Formula & Symmetry & System & Theory & Result \\
\hline
Cl$_{4}$CsH$_{2}$Rb & No. 97 & - & GGA-PBEsol & shear modulus (Hill average) 5.89 GPa; Young's modulus (Hill average) 15.40 GPa; elastic constant C11 20.76 GPa; elastic constant C12 12.60 GPa; elastic constant C13 8.62 GPa \\
RbCrSe2 & R-3m & (11-20) surface, 7.6 Å film & mBEEF & magnetic moment 0.75 μB per atom \\